First-principles data

crystal & symmetry & system & method & calculated gap between filled and empty levels [eV] \\
\hline
Zr2Sn2S7Se & P3m1 & Br substituting for S (site 5 of 7), 14.3% Br & LDA (VWN) & 0.000 \\